formula & space group & functional & remark & energy of mixing from Cu2O and Ag2O in the Pn-3m structure [meV/atom] \\
\hline
rhombohedral Cu3AgO2 & R-3m & hybrid DFT (HSE06) & doubtful: it includes the strain energy of another functional's geometry & -20.49 \\